Simulation summary

Cs₂SrMgBi₂ [P4̄m2] / r2SCAN meta-GGA (remark: doubtful) / harmonic mean of the directional hole effective masses: 0.866 mₑ
Ba2MgS2I2 [I4/mmm] / DFT-LDA / harmonic mean of the directional hole effective masses: 0.842 mₑ
Pb₄CdSTe₄ [R3̄m] / r2SCAN meta-GGA / harmonic mean of the directional hole effective masses: 0.262 mₑ
GaSF [Pnnm], 2D sheet, N = 3 layers / r2SCAN meta-GGA (remark: doubtful) / harmonic mean of the directional hole effective masses: 4.043 mₑ
Al₂Te₂ClI [P1] / EV93 / harmonic mean of the directional hole effective masses: 0.771 mₑ
InGa₃Al₂P₆ [C2] / BEEF-vdW / harmonic mean of the directional hole effective masses: 0.266 mₑ
SrCa₃Ge₂ [Pmc2₁] / r2SCAN meta-GGA / harmonic mean of the directional hole effective masses: 0.406 mₑ
Ag2CdSiSSe3 [Cm] / r2SCAN+D3(BJ)-ATM / harmonic mean of the directional hole effective masses: 0.740 mₑ
CuAl2AsSe2 [F222] / DFT (PBEsol) (remark: doubtful: it relaxed to a cell whose proportions differ from the given one's by over 8%) / harmonic mean of the directional hole effective masses: 0.304 mₑ / Voigt–Reuss–Hill shear modulus: 31.25 GPa / Hill-averaged Young's modulus: 82.00 GPa / elastic stiffness coefficient c11: 125.0 GPa / elastic stiffness coefficient c12: 35.91 GPa / elastic stiffness coefficient c13: 58.36 GPa
Zn₂Ga₂N₂SO [Pm] / AK13 / harmonic mean of the directional hole effective masses: 0.610 mₑ
RbBrF₆ [R3̄m] / TM / harmonic mean of the directional hole effective masses: 4.871 mₑ
Rb2NiCl5 [I4mm] / DFT (PBEsol) / harmonic mean of the directional hole effective masses: 1.835 mₑ / Voigt–Reuss–Hill shear modulus: 6.71 GPa / Hill-averaged Young's modulus: 17.29 GPa / elastic stiffness coefficient c11: 21.15 GPa / elastic stiffness coefficient c12: 8.70 GPa / elastic stiffness coefficient c13: 10.69 GPa
CsSrBi [P4/nmm] / WC (remark: doubtful) / harmonic mean of the directional hole effective masses: 0.967 mₑ
Li₃NbO₄ [Pmn2₁] / DFT-LDA (remark: doubtful) / harmonic mean of the directional hole effective masses: 3.402 mₑ
Hf₂SnS₄Se₂ [Cm], 2D sheet, N = 2 layers / DFT-LDA / harmonic mean of the directional hole effective masses: 0.337 mₑ
GeSe [R-3m], sheet, 3 layers / r2SCAN+rVV10 / harmonic mean of the directional hole effective masses: 0.286 mₑ